We ran r2SCAN on Zr migration by the vacancy mechanism in Ni (space group Fm-3m) (fcc, on Ni's site, paired with a vacancy of Ni) and found that its ΔE<sub>m</sub> for 3D migration is 1.42 eV, its max. E<sub>TS</sub> over solute jumps is 0.18 eV, its activation energy for diffusion is 2.45 eV, its vacancy formation energy (E<sub>vf</sub>) is 1.52 eV and its binding energy of the solute-vacancy pair (positive when bound) is 0.48 eV.
We ran r2SCAN on Zr-vacancy-assisted migration of Zr-site W in ZrN (space group Fm-3m) (rock-salt) (remark: The lowest form has the vacancy as far from the guest as the definition allows, so they may repel, and be kept together only by the definition) and found that its ΔE<sub>m</sub> for 3D migration is 3.88 eV and its max. E<sub>TS</sub> over solute jumps is 3.88 eV.
We ran r2SCAN on Sn-vacancy-assisted migration of Sn-site Al in SnO<sub>2</sub> (space group P4<sub>2</sub>/mnm) (rutile, -5 charge state) (remark: The guest and the vacancy have formal charges of one sign, so they may repel, and be kept together only by the definition) and found that its ΔE<sub>m</sub> for 3D migration is 2.06 eV and its max. E<sub>TS</sub> over solute jumps is 2.06 eV.
We ran r2SCAN on Na<sub>i</sub> migration in BN (space group P6<sub>3</sub>/mmc) (hexagonal, +1 charge state) and found that its E<sub>m</sub> in the (0 0 1) plane is 0.36 eV.
When Ar<sub>i</sub> migration in GeO<sub>2</sub> (space group P4<sub>2</sub>/mnm) (rutile, neutral) is calculated with r2SCAN, the migration energy (E<sub>m</sub>) parallel to [0 0 1] is 0.20 eV and the upper bound on the 3D migration barrier is 1.62 eV.
We ran HSE06 on C-vacancy-assisted migration of C-site Ga in C (diamond-cubic, -2 charge state, unpaired electrons: 1) (remark: r2SCAN's barrier changed by -0.39 eV from the smaller supercell to the larger, so it may not be converged in the cell's size; r2SCAN's value in the smaller cell, where this and the later corrections are taken, differs from the larger cell's by 0.33 eV; this method missed its lab check) and found that its ΔE<sub>m</sub> for three-dimensional migration is 8.41 eV.
We ran HSE06 on Zr<sub>i</sub> migration in SiC (4H, neutral, unpaired electrons: 2) (remark: If the spin changes on the way, to 0 unpaired electrons, the barrier in r2SCAN could be as low as 1.45 eV; If the spin changes on the way, to 0 unpaired electrons, the barrier in HSE06 could be as low as 1.50 eV; this method missed its lab check) and found that its E<sub>m</sub> in the (0 0 1) plane is 1.98 eV.
When H migration by the interstitial mechanism in SrTiO3 (tetragonal, charge +1) is calculated with RPA+ on HSE06's orbitals (remark: this method missed its lab check), the ΔE<sub>m</sub> for three-dimensional migration is 0.42 eV.